When a Mg–Mg defect pair (Mg_Ga–Mg_Ga) in beta-Ga₂O₃ (charge 0, spin 1, on the Ga site with 4 O at a mean 1.84 Å and the Ga site with 6 O at a mean 2.00 Å, about C1 symmetry, nucleus: Ga with 4 O at 1.82 to 1.88 Å, 1.88 Å from the atom with the most spin) is calculated with PBEsol on HSE06 geometries (remark: the isotropic part lacks core polarization), the isotropic hyperfine parameter a(⁶⁹Ga) is -33.3 MHz and the ⁶⁹Ga anisotropic hyperfine parameter b (A∥ = a + 2b) is -0.74 MHz.
When Fe on Ga's site next to P on N's site in wurtzite GaN (space group P63mc) (charge +1, spin 2, about C3v symmetry, nucleus: Ga with 4 N at 1.94 to 1.99 Å, 4.76 Å from the atom with the most spin) is calculated with hybrid DFT (HSE06) (remark: may be spin-contaminated; the isotropic part lacks core polarization), the isotropic hyperfine parameter a(⁶⁹Ga) is 0.84 MHz and the ⁶⁹Ga anisotropic hyperfine parameter b (A∥ = a + 2b) is 0.48 MHz.